DFT (r2SCAN) gives RuSbO₄ [#109] an occupation n_2p per O atom of 5.0 and a VBM-referenced center of mass of the occupied O 2p partial DOS of -5.33 eV.
r²SCAN+rVV10 predicts that C₁₆H₁₄ClNO [#4] has a cell volume per atom of 9.4 Å3/atom.
DFT (r2SCAN) predicts that Cr2P [P-62m] has an elastic modulus c11 of 241 GPa, an elastic modulus c12 of 67.7 GPa, an elastic modulus c13 of 47.3 GPa, an elastic modulus c33 of 181 GPa and an elastic modulus c44 of 71.3 GPa.
r²SCAN+rVV10 gives GaPSe4 [P222] an average Bader volume per Ga atom of 14.2 Å³, an average Bader volume per P atom of 14.9 Å³ and an average Bader volume per Se atom of 34.8 Å³.
DFT (r2SCAN) gives MgIn₃Ga₃ [#148] an imaginary part of the interband dielectric function at 3 eV of 5.3 and an imaginary part of the interband dielectric function at 5 eV of 1.1.
DFT (r2SCAN) gives Hf4NbSn3 [I4/mcm] a spectral reflectance R(λ) at 450 nm of 46 %, a spectral reflectance R(λ) at 550 nm of 42 %, a spectral reflectance R(λ) at 633 nm of 44 % and a spectral reflectance R(λ) at 650 nm of 44 %.
DFT (r2SCAN) gives TbCoSi₃ [#107] a V_zz at the Co nucleus of -1.62 ×10²¹ V/m², an EFG asymmetry (Co) of 0.00, a Co quadrupolar coupling constant C_Q (absolute value) of 16.4 MHz and a highest zero-field quadrupole resonance frequency of the Co nuclei of 3.52 MHz.
DFT (r2SCAN) predicts that Y₂Sc₂BiP [#107] has a DOS(E_F) of 0.58 per eV per atom.
DFT (r2SCAN) gives EuPd2Al3 [P6/mmm] an average partial charge on europium by Bader partitioning of 1.33 e, an average partial charge on palladium by Bader partitioning of -2.30 e and an average partial charge on aluminum by Bader partitioning of 1.09 e.
DFT (r2SCAN) gives SrCaGe4 [F-43m] a cell volume per atom of 23.2 Å3/atom.
DFT (r2SCAN) predicts that Hf₆CrBi₂ [#189] has a compression modulus of 107 GPa.
r²SCAN shifted to the HSE06 gap gives MgCdPtO₄ [#74] a refractive index n along [100] at λ = 589 nm of 2.14, an index of refraction along b at a wavelength of 589 nm of 2.36 and a real part of the refractive index for E ∥ c at 589 nm of 2.26.
DFT (r2SCAN) predicts that Hf₄WZn₃ [#123] (remark: metallic, and in good metals electrons carry most of the heat) has a B/G of 2.09, a longitudinal sound velocity v_L of 4.16 km/s, a transverse sound velocity of 2.25 km/s, an average sound speed v_avg of 2.51 km/s, a θ_Debye of 285 K and a κ_ph,min of 0.70 W/mK.
DFT (r2SCAN) gives HfMoGe [Pnma] a volume-normalised absorption cross-section of a small spherical particle in water over 400–700 nm of 11 μm²/μm³ and a volume-normalised absorption cross-section of a small spherical particle in water over 700–1350 nm of 5.2 μm²/μm³.
DFT (r2SCAN) predicts that IrPd2Zn3Ga3 [P-62m] has a volume-normalised absorption cross-section of a small spherical particle in water over 400–700 nm of 18 μm²/μm³ and a volume-normalised absorption cross-section of a small spherical particle in water over 700–1350 nm of 3.5 μm²/μm³.
DFT (r2SCAN) predicts that BaGdAuS3 [Cmcm] has an electron effective mass along a of 0.73 m_0, a m_e*[001] of 1.6 m_0 and a b-axis electron effective mass of 1.8 m_0.
DFT (r2SCAN) predicts that NiIr₂Zn₅ [#139] has a volume-normalised absorption cross-section of a small spherical particle in water over 400–700 nm of 24 μm²/μm³ and a volume-normalised absorption cross-section of a small spherical particle in water over 700–1350 nm of 4.3 μm²/μm³.
r²SCAN+rVV10 predicts that C₂H₆CuISe [#14] has an effective mass of electrons in the layer plane of 1.5 m_0, a density-of-states mass of conduction electrons of 1.3 m_0, an effective density of states in the conduction band at 300 K of 3.5e+19 cm^-3, an energy of the next conduction band above the lowest one of 0.10 eV, a hole eff. mass of 3.0 m_0 and an effective hole mass in the layer plane of 3.0 m_0.
DFT (r2SCAN) predicts that CaIr₅Zn₇ [#44] has an elastic modulus c44 of 33.3 GPa, an elastic modulus c55 of 62.7 GPa and an elastic modulus c66 of 53.7 GPa.
DFT (r2SCAN) gives TiPtZn₂ [#11] a formation energy of -0.59 eV/atom.
DFT (r2SCAN) predicts that Ag₆AuZn₂ [#12] has an unscreened plasma energy of the conduction electrons of 7.64 eV, a lowest principal unscreened plasma frequency of 7.08 eV, a −ε_1/ε_2 at 633 nm of 3.4, an absorptance averaged over the solar spectrum in the opaque limit of 14 %, a visible light transmittance of a 10 nm film of 44 % and a width of the energy range where the principal components of Re ε differ in sign of 0.00 eV.
r²SCAN+U predicts that RbNpWO6 [Imma] has an occupation n_5d per W atom of 2.9, a VBM-referenced center of mass of the occupied W 5d partial DOS of -5.09 eV, an occupation n_2p per O atom of 4.7 and a VBM-referenced center of mass of the occupied O 2p partial DOS of -3.13 eV.
DFT (r2SCAN) predicts that Mo₂Fe₃Si [#194] has a compression modulus of 218 GPa.
r²SCAN+rVV10 predicts that C₁₁H₁₃N₅O₄ [#4] has a distance to the convex hull of 263 meV per atom, a cohesive energy E_c of 4.80 eV/atom and a ρ of 1.60 g/cm^3.
r²SCAN+rVV10 predicts that Y₈SnAs₃Te₄ [#166] has a V_zz at the Sn nucleus of 1.41 ×10²¹ V/m², an EFG asymmetry (Sn) of 0.00, a V_zz at the As nucleus of -1.28 ×10²¹ V/m², an EFG asymmetry (As) of 0.53, an As quadrupolar coupling constant C_Q (absolute value) of 9.62 MHz and a highest zero-field quadrupole resonance frequency of the As nuclei of 5.04 MHz.
DFT (r2SCAN) predicts that La2ZrIrP2O2 [P-4m2] has a volume-normalised absorption cross-section of a small spherical particle in water over 400–700 nm of 8.3 μm²/μm³ and a volume-normalised absorption cross-section of a small spherical particle in water over 700–1350 nm of 7.9 μm²/μm³.
DFT (r2SCAN) gives GeV4Se4S4 [F-43m] a mean local plus induced spin moment per V atom of 1.53 Bohr magnetons.
DFT (r2SCAN) predicts that CsCl-type ZrOs has a color coordinate L* of 79, a redness (a*) of -3, a CIELAB b* of -1 and a chroma in the CIE L*a*b* colour space of 3.
r²SCAN+U predicts that Mn₂O(PO₄) [#2] has a density-of-states mass of conduction electrons of 5.0 m_0, an effective density of states in the conduction band at 300 K of 2.8e+20 cm^-3, a spacing of the two lowest conduction bands in the spin channel of the CBM of 0.33 eV, a hole eff. mass of 4.0 m_0, a m_dh* of 5.2 m_0 and an effective DOS N_v (T = 300 K) of 3e+20 cm^-3.
DFT (r2SCAN) gives UO₂(H₃PO₂)(H₂PO₂)₂ [#19] a distance to the convex hull of 109 meV per atom, a cohesive energy E_c of 4.42 eV/atom, a ρ of 3.42 g/cm^3 and a heat of formation with spin-orbit effects included of -1.550 eV/atom.
DFT (r2SCAN) gives CaNi₂Si [#166] a color coordinate L* of 72, a redness (a*) of 9, a CIELAB b* of -4 and a chroma in the CIE L*a*b* colour space of 10.
DFT (r2SCAN) gives Pd2Be [I4/mmm] a spectral reflectance R(λ) at 450 nm of 56 %, a spectral reflectance R(λ) at 550 nm of 59 %, a spectral reflectance R(λ) at 633 nm of 59 % and a spectral reflectance R(λ) at 650 nm of 60 %.